Within r2SCAN+rVV10, Pm-3m NiAl(110) on P63mc BeO(10-10) is found to have a d_min (film–substrate) of 2.16 Å and a potential step due to the interface dipole of 0.97 eV.
Within r2SCAN+rVV10, Fd-3m LiGa(111) on Pm-3m ThTe(110) is found to have an ideal work of separation of 1.23 J m⁻², a d_min (film–substrate) of 2.61 Å and a contact potential difference of 0.58 eV.
Within r2SCAN+rVV10, Pnma NiSi(001) on Aea2 Si2CN4(100) (remark: this method failed a lab check: work of separation) is found to have an ideal work of separation of 1.83 J m⁻².
Within r2SCAN+rVV10, an orthorhombic BaCO3 (100)/rhombohedral RbLuSe2 (10-14) stack is found to have an ideal work of separation of 0.68 J m⁻², a d_min (film–substrate) of 2.22 Å and a potential step due to the interface dipole of -0.82 eV.